Simulation summary

Crystal	Case	Functional	Remark	Result
the reaction HCl* → Cl* + H* on Rh(111) precovered with 7.0 Cl per nm²	1.01 nm² cell	RPBE//rev-vdW-DF2	it binds differently on the clean surface; the clean surface's value is doubtful	TS energy shift, covered minus clean surface, gas-referenced 0.71 eV
conversion of surface-bound cyclo[CCHCH(O)CH2CH2CH] to cyclo[CCCH2CH2CH(O)CH] by O adatoms, with OH* as co-product, on W(110)	-	harmonic transition-state theory on rev-vdW-DF2	this method missed its lab check on barriers	log10 of the forward reaction rate per site in s⁻¹ at unit coverages and 200 °C 2.6; log10 of the forward reaction rate per site in s⁻¹ at unit coverages and 300 °C 4.5; log10 of the forward reaction rate per site in s⁻¹ at unit coverages and 400 °C 5.8; log10 k_b (s⁻¹ per site, unit coverages) at 300 °C 7.7
CH2CHCH adsorbed on Ir(111)	-	optB88-vdW//rev-vdW-DF2	the same calculation in rev-vdW-DF2 missed its lab check	energy of formation from CH4(g) and H2(g) 2.10 eV
N on O's site in amorphous In2O3	at an O site originally bonded to In at 2.09 Å, In at 2.14 Å, In at 2.17 Å, Fermi level at the conduction band minimum, against ½N2 and ½O2	DFT-HSE06	a learned potential made the glass; not checked against measurements, and a related check on crystals missed; one site in one model	charged-state formation energy (q = +1) 4.10 eV; charged-state formation energy (q = -1) 4.39 eV
the gas-phase reaction Pt(MeCp)(CH3)3 → Pt(MeCp)(CH3) + C2H6	-	CCSD(T)//PBE0-D3(BJ)	the same calculation in ωB97M-V missed its lab check on main-group barriers	transition-state enthalpy relative to reactants at 298 K, one step 198.5 kJ/mol
β-phase Si3N4 (0001) surface with areal densities of 6.0 NH2/nm² and 6.0 NH/nm²	band of the Si-N stretch of NH2 bonded to Si (mixed with the motion of the slab's own bonds; bend of NH bonded to two Si; one mode per cell) at the reacting site after the step N-HfCl3* + NH3 → N-HfCl2(NH2)* + HCl (earlier: HfCl4 binds at N-H and loses Cl as HCl), 1.5 nm² per periodic cell	DFT-PBEsol	not checked against measurements; the product may have lower forms	surface-normal component of the infrared intensity per cell 1.5 km/mol
HfO2:Pb (3.12 cat%) in the monoclinic P21/c phase with compensating V_O on 1.56% of sites	zero stress, one Hf31PbO63 special quasirandom structure (SQS)	DFT-HSE06	not checked against measurements	computed E_gap (counting any defect levels) 4.12 eV
dissociative electron attachment to gas-phase PH(SiH3) yielding P(SiH3)⁻ + H	-	PBE0-D3(BJ)//ωB97X-D3(BJ)	not checked against measurements	thermodynamic threshold (T = 0 K) 1.57 eV
gaseous MoH(CO)5⁺	singlet, cation of: pentacarbonylhydridomolybdenum	ωB97X-D3(BJ)	-	largest C–Mo–H bond angle 118 °
fcc Cu(110) roughened by a two-layer-high mound of about one monolayer of its own atoms	surface unit cell of area 108 Å²	r²SCAN + Boltzmann transport	this method missed its lab check	non-specularity 1 − p of electron scattering (0 if specular) 0.510; Δρ·d per surface, thick-film limit, averaged over current directions 6.71 μΩ cm nm; resistivity increase due to surface scattering times film thickness, per surface, for thick films carrying current along [1-10] 4.73 μΩ cm nm; resistivity increase due to surface scattering times film thickness, per surface, for thick films carrying current along [001] 8.69 μΩ cm nm
surface decomposition of SiH3I* to SiH3* + I* on the Si termination of TaSi2(10-12)	-	optB88-vdW//rev-vdW-DF2	the same calculation in rev-vdW-DF2 missed its lab check; it probably has a faster way to split; the saddle is mainly another motion than the bond's breaking	transition-state energy relative to the adsorbed reactant 0.15 eV; transition-state energy relative to the gas-phase reactant -0.29 eV
the aqueous reaction CH3COOH + Si(OH)3(OAl(OH)2(H2O)) → Al(OH)2(OC(O)(CH3))(H2O) + Si(OH)4	undissociated molecules at 1 mol/L in pure water, no explicit solvent	r²SCAN-D4/SMD//B3LYP-D4	checked against only a few measurements	Gibbs free energy of reaction at 25 °C 4.8 kJ/mol